{"formula": "Sr4Cu3Sb4S12", "sg": "P1", "case": "(101) surface", "xc": "r²SCAN+rVV10", "surface energy γ [J/m2]": 0.57}
{"formula": "monoclinic Ti3PbO7", "sg": "C2/c, monoclinic", "xc": "HSE06", "calculated minimum direct energy gap [eV]": 3.85, "calculated band gap including spin-orbit coupling [eV]": 3.76}